DFT results

compound & method & remark & result \\
\hline
Mo$_{3}$Ga/InP(001) stack & r2SCAN meta-GGA & - & γ$_{int}$ 0.84 J/m2 \\
La0.5Bi0.5Sc0.5Y0.5O3/BiScO3 on La0.5Bi0.5Sc0.5Y0.5O3(001) & a dielectric-dependent hybrid with spin–orbit coupling & - & hole barrier from La$_{0.5}$Bi$_{0.5}$Sc$_{0.5}$Y$_{0.5}$O$_{3}$ into BiScO$_{3}$ -0.049 eV; computed E$_{g}$(La$_{0.5}$Bi$_{0.5}$Sc$_{0.5}$Y$_{0.5}$O$_{3}$) 3.991 eV; computed E$_{g}$(BiScO$_{3}$) 3.421 eV \\
interface between a-B$_{2}$Hf$_{2}$O$_{7}$ and 4H-SiC & r2SCAN with hybrid band edges & a learned potential made the glass & hole injection barrier 2.45 eV \\
orthorhombic BaZnF$_{4}$(010)/orthorhombic SrHfO$_{3}$(001) heterojunction & r2SCAN+rVV10 with HSE06 band edges & - & hole barrier from BaZnF$_{4}$ into SrHfO$_{3}$ -2.13 eV; electron barrier from SrHfO$_{3}$ into BaZnF$_{4}$ -0.70 eV \\
chalcopyrite MgGeP$_{2}$(001)/tetragonal AlInAs$_{2}$(001) [zincblende (100)] heterojunction & r2SCAN+rVV10 & not checked against measurements & hole barrier from MgGeP$_{2}$ into AlInAs$_{2}$ -0.46 eV; electron barrier from AlInAs$_{2}$ into MgGeP$_{2}$ 0.10 eV \\
MgS/AlAs$_{0.1875}$P$_{0.625}$Sb$_{0.1875}$ heterostructure, strained to Si$_{0.125}$Ge$_{0.875}$ (110) & HSE06 with spin–orbit coupling & this method failed a lab check: barrier for electrons & electron barrier from MgS into AlAs$_{0.1875}$P$_{0.625}$Sb$_{0.1875}$ -0.433 eV \\
film of monoclinic Nb$_{2}$Se(001) on tetragonal Na$_{2}$HgO$_{2}$(001) & r2SCAN+rVV10 & - & minimum atom–atom distance between film and substrate 1.79 Å; interface dipole Δ 0.02 eV \\
film of rhombohedral RbTbS$_{2}$(10$\bar{1}$4) on cubic ZnSe$_{2}$(110) & r2SCAN+rVV10 & - & work of separation W$_{sep}$ 0.62 J/m2; minimum atom–atom distance between film and substrate 2.24 Å; interface dipole Δ -0.98 eV \\
tetragonal Si$_{3}$Ge(112) [diamond structure (110)]/orthorhombic La$_{4}$O$_{4}$Se$_{3}$(110) heterojunction & r2SCAN+rVV10 with HSE06 band edges & - & hole barrier from Si$_{3}$Ge into La$_{4}$O$_{4}$Se$_{3}$ 1.48 eV; electron barrier from La$_{4}$O$_{4}$Se$_{3}$ into Si$_{3}$Ge 0.08 eV \\
film of cubic Cu$_{3}$Au(110) on orthorhombic GdAlO$_{3}$(001) & r2SCAN+rVV10 with HSE06 band edges & this method failed a lab check: a barrier's change between two metals on one substrate; 4f levels left out & barrier height Φ$_{Bn}$ 3.81 eV; barrier height Φ$_{Bp}$ 3.03 eV \\
film of cubic TbHg(100) on tetragonal Ca$_{2}$ZnN$_{2}$(001) & r2SCAN+rVV10 & - & minimum atom–atom distance between film and substrate 2.24 Å; interface dipole Δ 2.15 eV \\
I-42m Cu2CdSiTe4(110) on C2/m As2Te3(201) & r2SCAN+rVV10 with HSE06 band edges & - & hole barrier from Cu$_{2}$CdSiTe$_{4}$ into As$_{2}$Te$_{3}$ 0.04 eV; electron barrier from As$_{2}$Te$_{3}$ into Cu$_{2}$CdSiTe$_{4}$ 0.51 eV \\
Zn0.1875Mg0.8125S/Zn0.125Cd0.5Mg0.375S on ZnSe(001) & HSE06 with spin–orbit coupling & - & electron barrier from Zn$_{0.1875}$Mg$_{0.8125}$S into Zn$_{0.125}$Cd$_{0.5}$Mg$_{0.375}$S -0.790 eV; hole barrier from Zn$_{0.1875}$Mg$_{0.8125}$S into Zn$_{0.125}$Cd$_{0.5}$Mg$_{0.375}$S -0.414 eV; computed E$_{g}$(Zn$_{0.1875}$Mg$_{0.8125}$S) 4.164 eV; computed E$_{g}$(Zn$_{0.125}$Cd$_{0.5}$Mg$_{0.375}$S) 2.959 eV \\
film of tetragonal CaO$_{2}$(001) on X$_{1}$-La$_{2}$SiO$_{5}$(100) & r2SCAN+rVV10 & - & work of separation W$_{sep}$ 0.98 J/m2; minimum atom–atom distance between film and substrate 2.32 Å; interface dipole Δ 0.77 eV \\
film of orthorhombic BeSiN$_{2}$(010) on cubic Mg$_{2}$Ge(111) & r2SCAN+rVV10 & - & work of separation W$_{sep}$ 1.02 J/m2; minimum atom–atom distance between film and substrate 2.04 Å; interface dipole Δ 1.48 eV \\
NbGa$_{3}$/Si(111) stack & r2SCAN meta-GGA & - & γ$_{int}$ 1.12 J/m2 \\
Rh(111) on CeO2(111) (fluorite structure) & r2SCAN+rVV10 & this method failed a lab check: a work of adhesion's change between two substrates & work of separation W$_{sep}$ 1.66 J/m2; adhesion energy W$_{ad}$ (capped at twice the metal's surface energy) 1.66 J/m2; equilibrium wetting angle θ$_{eq}$ 112 ° \\
Ag(001) on top of HfGeO$_{4}$(001) & r2SCAN+rVV10 & - & interlayer distance at the interface 2.31 Å \\
Ti$_{2}$AlC/ZnO(0001) stack & r2SCAN meta-GGA & - & γ$_{int}$ -4.73 J/m2 \\
Ti$_{5}$Sn$_{3}$/GaN(000$\bar{1}$) stack & r2SCAN with HSE06 band edges & this method failed its lab check & barrier height Φ$_{Bn}$ 0.75 eV; barrier height Φ$_{Bp}$ 2.41 eV \\
film of fcc Pt(110) on cubic SiGe(110) & r2SCAN+rVV10 & this method failed a lab check: work of separation & work of separation W$_{sep}$ 5.07 J/m2 \\
film of hexagonal La(0001) on cubic Ca$_{3}$BiN(110) & r2SCAN+rVV10 with HSE06 band edges & this method failed a lab check: a barrier's change between two metals on one substrate & barrier height Φ$_{Bn}$ 0.02 eV \\
Sb(0001) on MgTiO3(10−14) (ilmenite structure) & r2SCAN+rVV10 & - & interlayer distance at the interface 2.25 Å \\
CaTi$_{0.5}$Zr$_{0.5}$O$_{3}$/KNbO$_{3}$ heterostructure, strained to NdScO$_{3}$ (001) & a dielectric-dependent hybrid with spin–orbit coupling & this method failed a lab check: barrier for electrons & electron barrier from CaTi0.5Zr0.5O3 into KNbO3 -1.478 eV \\